Simulation summary

tetragonal AuCuHgSe4Si (space group I-4) by HSE (remark: doubtful: the cell and its end members may not have kept one structure) → mixing energy relative to Cu2HgSiSe4 and Au2HgSiSe4 in the I-42m structure -1.232 meV per atom